Compound & System & Method & Remark & Shortest N–Al bond [Å] & Largest bonded N–Al distance [Å] \\
\hline
pristine AlN (10-10) facet & surface N atom (bonded to 4 Al; 0.1 Å below the adsorbate-free surface's top heavy atom; one of 2 alike) beside reacted WF6 (split into F4W (on Al and N) and 2 × F (on Al)), areal coverage of 1.08 per square nanometer & r2SCAN+rVV10 & other products may be lower & 1.85 & 1.91 \\